Calculated properties

Calculations on C at the Σ7 (21-30)[0001] symmetric tilt grain boundary in hcp Ru (substituting on the most compressed Ru site, one solute atom per 0.61 nm²) with DFT-r2SCAN (remark: this method missed its lab check; the solute relaxes over 1 Å off that site) yield an E_seg vs. interstitial solute in bulk Ru (E_seg < 0: segregation favored) of -0.43 eV.